Simulation summary

Within r²SCAN with HSE06 band edges, a Ta_i center in Si2CN4 (Aea2, No. 41) (assuming phase equilibrium with the bulk decomposition products) (remark: further charges may be stable) is found to have a formation energy with Fermi level at valence band top (charge +5) of 2.15 eV, a formation energy with Fermi level at valence band top (charge +4) of 1.24 eV, a formation energy with Fermi level at valence band top (charge +3) of 1.25 eV, a formation energy with Fermi level at valence band top (charge +2) of 1.73 eV, a formation energy with Fermi level at valence band top (charge +1) of 3.13 eV and a formation energy with Fermi level at valence band top (charge 0) of 5.49 eV.
Ag2AsPSe4 (1-10) (P1, No. 1) (Se termination above As, Se and Ag, from the bulk band edges) was studied in HSE06, where its ionization energy equals 5.93 eV.
Ba on Rb's site in RbGaCr2O8 (C2/m) was studied in r²SCAN with HSE06 band edges (remark: further charges may be stable), where its zero phonon line (hole capture at charge 0) equals 2.57 eV, its relaxation energy (hole capture at charge 0) equals 0.79 eV, its mean phonon energy (hole capture at charge 0) equals 90 meV, its lower bound on the Huang Rhys factor (hole capture at charge 0) equals 8.8, its classical barrier to nonradiative capture (hole capture at charge 0) equals 1.00 eV and its emission peak if radiative (hole capture at charge 0) equals 1.78 eV.
Within HSE06, a H_i center in hexagonal MgRbF3 is found to have a transition level above valence band (+1/-1) of 6.78 eV and a transition level below conduction band (+1/-1) of 2.51 eV.
In migration by the interstitial mechanism in AlAs (zinc-blende, charge +1) was studied in RPA+ on HSE06's orbitals (remark: The program warned of gap_may_close), where its migration barrier (in all three dimensions) equals 0.66 eV.
Within r²SCAN+rVV10 with HSE06 band edges, a V_Mg center in MgPSeS2 (C2/m, No. 12) (remark: further charges may be stable) is found to have a unpaired electrons (charge +2) of 0.00, a unpaired electrons (charge +1) of 1, a unpaired electrons (charge 0) of 0.00, a unpaired electrons (charge -1) of 1 and a unpaired electrons (charge -2) of 0.00.
N_O–V_O in ZnGaInO4 (P2/m, No. 10) (modeled as an ordered alloy) was studied in r2SCAN (remark: the host may rearrange around N_O–v_O(+7); N_O–v_O(+7) may not be converged; N_O(+5) may not be converged), where its binding energy (positive if they attract) (N_O(+5) + v_O(+2) → N_O–v_O(+7)) equals -1.72 eV.
The (0001) surface of LaRhSn (P-62m) (ending in La3Rh over Rh2Sn3 and, on the other side, ending in Rh2Sn3 over La3Rh) was studied in r2SCAN, where its mean surface energy equals 1.46 J/m² and its mean tensile surface stress averaged over directions equals 1.2 N/m.
A Tb_Mg center in ordered MgTe0.25Se0.75 (R3m, No. 160) (Wyck. 3a, frac. coords. 0 0 0.49) was studied in r²SCAN+rVV10 with HSE06 band edges (remark: further charges may be stable), where its zero phonon line (hole capture at charge 0) equals 2.04 eV, its relaxation energy (hole capture at charge 0) equals 0.82 eV, its mean phonon energy (hole capture at charge 0) equals 24 meV, its lower bound on the Huang Rhys factor (hole capture at charge 0) equals 34.0, its classical barrier to nonradiative capture (hole capture at charge 0) equals 0.45 eV and its emission peak if radiative (hole capture at charge 0) equals 1.22 eV.
Within r²SCAN+U, CoRb2F4 (114) (I4/mmm, No. 139) (RbF termination above a half layer of F and Co) is found to have an outer atoms move out from slab middle (Rb) of -0.03 Å and an outer atoms move out from slab middle (F) of -0.11 Å.
LaCaPS (10-17) (R3m, No. 160) (a half layer of S termination above Ca, from the bulk band edges) was studied in r²SCAN+rVV10, where its ionization energy equals 4.63 eV.
Within r2SCAN, InBiO3 (100) (Pnma, No. 62) (2 O termination above BiO) is found to have an outer atoms move out from slab middle (O) of -0.18 Å.
The (001) surface of Ti2B3 (Cmcm) (ending in Ti2B3 over Ti2B3) was studied in r2SCAN, where its work function equals 4.19 eV.
Ta2CSe2 (P-3m1, No. 164) was studied in r²SCAN+rVV10, where its volume equals 17.3 Å³/atom.
Within r2SCAN, the (110) surface of MgRuO4 (P2/c) (ending in 4 O over Mg2Ru2) is found to have a tensile surface stress averaged over directions of -0.3 N/m.
Within r2SCAN, a neutral V_Sc center in Sc2KF7 (Cmmm, No. 65) (Sc-rich growth conditions) is found to have a defect formation energy of 19.33 eV.